Simulation summary

formula	symmetry	system	theory	remark	surface energy σ [J/m²]
Sr2Pd	I4/mcm	(100) surface, 3.7 Å film	HISS	doubtful: it includes the strain energy of another functional's geometry	0.51
monoclinic Ni₃Si₄	C2/m	(0 0 1) facet, 13.5-Å-thick slab	HSE06 hybrid DFT	doubtful: it includes the strain energy of another functional's geometry	1.57
hexagonal CrPPd	P6̄2m	(101̄0) facet, 21.9-Å-thick slab	SevenNet-0 (machine-learned potential)	-	0.95
monoclinic ordered InP₀.₅Sb₀.₅	C2	(1 0 0) facet, 4.4-Å-thick slab	DFT-LDA	doubtful: it includes the strain energy of another functional's geometry	0.52
hexagonal Ag₃Pd	P6₃/mmc	(101̄1) facet, 10.1-Å-thick slab	HSE06 hybrid DFT	doubtful: it includes the strain energy of another functional's geometry	1.01
trigonal Co₃Ni₂Pd	P3m1	(112̄0) facet, 6.3-Å-thick slab	r2SCAN meta-GGA	-	2.07
orthorhombic La₃Sb₂Sn	Immm	(1 0 0) facet, 9.0-Å-thick slab	DFT (PBEsol)	-	0.97
monoclinic Fe₃PdPt₂	P2/m	(0 0 1) facet, 19.6-Å-thick slab	PET-OMat-S (machine-learned potential)	-	1.75
cubic BaBi₃	Pm3̄m	(1 1 1) facet, 8.8-Å-thick slab	HSE06 hybrid DFT	doubtful: it includes the strain energy of another functional's geometry	0.30
orthorhombic ordered Rb₀.₅Li₀.₅Br	Immm	(1 0 0) facet, 10.7-Å-thick slab	PBEsol+D3	doubtful: it includes the strain energy of another functional's geometry	0.34
MgZn2Te3	C2221	(110) surface, 5.9 Å film	HISS	doubtful: it includes the strain energy of another functional's geometry	0.37
W2B	I4/mcm	(101) surface, 9.0 Å film	DFT (PBEsol)	-	3.70
monoclinic AgBi₂F₈	C2/m	(1 1 0) facet, 3.5-Å-thick slab	SevenNet-0 (machine-learned potential)	-	0.12
orthorhombic Ni₄O₅Zn	Immm	(0 0 1) facet, 14.6-Å-thick slab	rigid-ion Morse (force field)	not the ground state	2.07
Sc3Pd2Al3Si	P-62m	(10-10) surface, 6.1 Å film	HSE06 hybrid DFT	doubtful: it includes the strain energy of another functional's geometry	1.62
IrCo3Ni2	P3m1	(11-20) surface, 5.1 Å film	HISS	doubtful: it includes the strain energy of another functional's geometry	1.77
V4AlC2P	P-6m2	(11-20) surface, 7.4 Å film	DFT (PBEsol)	-	3.03
tetragonal Fe₄Pd₅	I4/mmm	(1 1 0) facet, 11.3-Å-thick slab	r2SCAN meta-GGA	-	2.01
hexagonal Cu₃Ir	P6₃/mmc	(101̄0) facet, 4.5-Å-thick slab	DFT (PBEsol)	-	1.74
hexagonal CdSnYb	P6̄2m	(101̄0) facet, 12.9-Å-thick slab	SevenNet-0 (machine-learned potential)	-	0.81
tetragonal Mo₅NbTa₂	I4/mmm	(1 0 0) facet, 11.2-Å-thick slab	r2SCAN meta-GGA	-	2.94
orthorhombic GdO₄Sr₂	Pbam	(0 1 0) facet, 15.1-Å-thick slab	MACE-MPA-0 (machine-learned potential)	-	0.79
monoclinic IrSiTe	P2₁/c	(1 0 0) facet, 17.3-Å-thick slab	r2SCAN meta-GGA	-	0.82
tetragonal In₅N₂P₂Sb	I4̄m2	(1 0 0) facet, 7.8-Å-thick slab	PET-OMAD-S (machine-learned potential)	-	0.57